* monoclinic zirconia (P21/c, #14), F-Y pair (FO–YZr), charge -1, spin 1/2, on the O site with 3 Zr at a mean 2.09 Å, about C1 symmetry, nucleus: Zr with 7 O at 2.05 to 2.30 Å, 3.31 Å from the atom with the most spin: PBEsol on HSE06 geometries (remark: hardly checked against measurements for such a metal; much of the isotropic part may be the PAW potential's error; the isotropic part is numerically unsure by about 3 MHz; the orbital term is left out, and may be large; the isotropic part lacks core polarization) ⁹¹Zr Fermi contact term A_iso 9.93 MHz